First-principles data

GFN1-xTB (tight binding) predicts that In<sub>3</sub>Ga<sub>2</sub>AlP<sub>6</sub> in C222, #21 has a volume of 23.9 Å³/atom.

r2SCAN meta-GGA predicts that Al<sub>2</sub>PSb in R3m, #160 (+0.75% uniaxial strain along [0001]) (remark: without LO-TO splitting) has a top optical phonon of 431 cm-1.

r2SCAN meta-GGA gives Ca2CuO2Cl in R-3m a lowest optical phonon at the zone centre (negative if imaginary) of 83.42 cm⁻¹, a mean lattice thermal conductivity at 300 K of 6.350 W/(m K), a lattice thermal conductivity across the c axis at 300 K of 6.857 W/(m K), a lattice thermal conductivity along the c axis at 300 K of 5.337 W/(m K) and a mean lattice thermal conductivity at 300 K with a single isotope of each element of 6.526 W/(m K).

DFT (PBEsol) predicts that cadmium diarsenide in I4<sub>1</sub>22, #98 has a volume of 24.7 Å³/atom.

DD-r2SCANH+SOC gives MgZn<sub>4</sub>SeTe<sub>4</sub> in Imm2, #44 (on the lattice of CdZn4SeTe4) a calculated band gap of 2.39 eV.

HSE06 hybrid DFT predicts that TiGaSi in Cmcm, #63 (+0.8% uniaxial strain along [010]) has a density of states within about 0.2 eV of the Fermi level of 0.353 states/eV per atom, an energy relative to the unstrained cell of 0.546 meV/atom and a uniaxial stress, positive in tension of 1.317 GPa.

HSE06 hybrid DFT predicts that tetragonal potassium niobate (-4.5% uniaxial strain along [001]) has a lattice constant a of 3.985 Å, a lattice constant c of 3.958 Å, a density of 4.756 g/cm³ and a longest distance from O to its first shell of neighbours of 1.992 Å. Measurements on unstrained KNbO3 (rhombic, Amm2) find a density of 4.64 g/cm³. Measurements on unstrained KNbO3 (tetragonal perovskite, P4mm) find a = 3.997 Å.

DFT (PBEsol) gives In6NP4As in P3m1 a lowest optical phonon at the zone centre (negative if imaginary) of 30.50 cm⁻¹.

HSE06 hybrid DFT gives Nb<sub>4</sub>Au<sub>3</sub> in P6/mmm, #191 (on the lattice of Nb4Cu3) a calculated band gap of 0.00 eV.

r2SCAN meta-GGA predicts that magnesium cyanamide in R-3m, #166 (-2% uniaxial strain along [11-20]) (remark: doubtful) has a lattice thermal conductivity along the c axis at 300 K of 32.07 W/(m K).

r2SCAN meta-GGA predicts that LaLu3O6 in Pmn21 (+2% biaxial strain in the (100) plane, other dimensions held) has a static permittivity of 29.8.

spline MEAM (force field) gives open-framework Si (Si24) in Cmcm (+1.6% uniaxial strain along [010]) a lowest optical phonon at the zone centre (negative if imaginary) of 68.59 cm⁻¹.